First-principles data

DFT-r2SCAN predicts that an O atom (bonded to 3 Ga; 2.50 Å from the defect) (the higher in shift of 2 such) at an O vacancy holding two H (charge +2; as one H on metal and a hydroxyl; the missing O was bonded to 3 Ga; nearest metals Ga at 1.8 Å, Ga at 2.0 Å, Ga at 2.2 Å, Ga at 3.1 Å and Zn at 3.6 Å) in amorphous Ga-Zn-O with Ga:Zn = 5:1 (remark: not checked against measurements; a learned potential made the glass; without the cell's charged background, about 0.2 eV higher per unit of positive charge; with the core hole its sign may differ) has an initial-state O 1s binding-energy shift (relative to its element's mean in the defect-free film) of 0.18 eV and an initial-state O 1s binding-energy shift (relative to the same atom without the defect) of 0.25 eV. DFT-r2SCAN predicts that an O atom (bonded to 2 Ga and 1 Zn; 3.09 Å from the defect) at an O vacancy with one H 2.2 Å away (charge -1; as H on metal; the missing O was bonded to 2 Ga and 1 Zn; the metals nearest to the vacant site are Ga at 1.6 Å, Ga at 1.6 Å, Zn at 2.1 Å, Ga at 3.2 Å and Zn at 3.4 Å) in a-InGaZnO₄ cooled at a rate of 3 × 10¹² K/s (remark: not checked against measurements; a learned potential made the glass; metals trap two of the electrons, and in HSE06 such forms are almost never as stable as charge +1; without the cell's charged background, about 0.2 eV higher per unit of positive charge; with the core hole its sign may differ) has an initial-state O 1s binding-energy shift (relative to its element's mean in the defect-free film) of 0.06 eV and an initial-state O 1s binding-energy shift (relative to the same atom without the defect) of 0.04 eV. DFT-r2SCAN gives an O atom (neighbours Ga at 1.83 Å (which has 4 O), Zn at 1.89 Å (4 O), Zn at 1.90 Å (4 O)) in amorphous Ga-Zn oxide (Ga:Zn = 1:1) (defect-free, quenched sample 3) (remark: not checked against measurements; a learned potential made the glass) an initial-state O 1s binding-energy shift (relative to its element's mean in the defect-free film) of -0.21 eV. DFT-r2SCAN predicts that an O atom (of a hydroxyl; neighbours Zn at 1.94 Å (which has 4 O), Zn at 2.11 Å (4 O); H at 0.974 Å; 0.97 Å from the defect) at interstitial H (charge -1; as a hydroxyl; nearest metals Zn at 2.4 Å, Ga at 2.6 Å, Zn at 2.6 Å, Ga at 2.6 Å and Zn at 3.0 Å) in amorphous Ga-Zn-O with Ga:Zn = 1:2 (remark: not checked against measurements; a learned potential made the glass; metals trap two of the electrons, and in HSE06 such forms are almost never as stable as charge +1; without the cell's charged background, about 0.2 eV higher per unit of positive charge; with the core hole its sign may differ) has an initial-state O 1s binding-energy shift (relative to its element's mean in the defect-free film) of -0.32 eV and an initial-state O 1s binding-energy shift (relative to the same atom without the defect) of -0.50 eV. DFT-r2SCAN predicts that an O atom (bonded to 1 In and 3 Zn; 3.47 Å from the defect) at interstitial H (charge -1; as a hydroxyl; nearest metals Zn at 2.5 Å, In at 2.5 Å, Zn at 2.5 Å, In at 2.9 Å and Zn at 3.1 Å) in amorphous In-Zn oxide (In:Zn = 2:1) (remark: not checked against measurements; a learned potential made the glass; it may ionize in a larger cell; metals trap two of the electrons, and in HSE06 such forms are almost never as stable as charge +1; without the cell's charged background, about 0.2 eV higher per unit of positive charge; with the core hole its sign may differ) has an initial-state O 1s binding-energy shift (relative to its element's mean in the defect-free film) of 0.13 eV and an initial-state O 1s binding-energy shift (relative to the same atom without the defect) of 0.22 eV. DFT-r2SCAN gives an O atom (bonded to 1 In and 3 Zn; 2.85 Å from the defect) at an O vacancy holding one H (charge +1; as H on metal; the missing O was bonded to 1 In and 3 Zn; nearest metals Zn at 1.7 Å, Zn at 2.0 Å, Zn at 2.3 Å, In at 2.8 Å and In at 3.1 Å) in amorphous In-Zn-O with In:Zn = 1:2 (remark: not checked against measurements; a learned potential made the glass; includes a lasting rearrangement of the glass; without the cell's charged background, about 0.2 eV higher per unit of positive charge; with the core hole its sign may differ) an initial-state O 1s binding-energy shift (relative to its element's mean in the defect-free film) of 0.44 eV and an initial-state O 1s binding-energy shift (relative to the same atom without the defect) of 0.02 eV. DFT-r2SCAN gives an O atom (bonded to 2 Ga and 1 Zn; 2.58 Å from the defect) at an O vacancy (charge +2; the missing O was bonded to 2 Ga and 1 Zn; nearest metals Zn at 1.8 Å, Ga at 2.1 Å, Ga at 2.6 Å, Zn at 3.0 Å and Ga at 3.3 Å) in amorphous Ga-Zn-O with Ga:Zn = 2:1 (remark: not checked against measurements; a learned potential made the glass; without the cell's charged background, about 0.2 eV higher per unit of positive charge; with the core hole its sign may differ) an initial-state O 1s binding-energy shift (relative to its element's mean in the defect-free film) of 0.17 eV and an initial-state O 1s binding-energy shift (relative to the same atom without the defect) of 0.65 eV. DFT-r2SCAN predicts that an O atom (bonded to 2 In and 1 Zn; 3.17 Å from the defect) at interstitial H (charge -1; as a hydroxyl; nearest metals Zn at 2.5 Å, Zn at 2.7 Å, In at 2.8 Å, In at 2.8 Å and In at 2.9 Å) in amorphous In-Zn-O with In:Zn = 5:1 (remark: not checked against measurements; a learned potential made the glass; it may ionize in a larger cell; metals trap two of the electrons, and in HSE06 such forms are almost never as stable as charge +1; without the cell's charged background, about 0.2 eV higher per unit of positive charge; with the core hole its sign may differ) has an initial-state O 1s binding-energy shift (relative to its element's mean in the defect-free film) of 0.24 eV and an initial-state O 1s binding-energy shift (relative to the same atom without the defect) of 0.02 eV.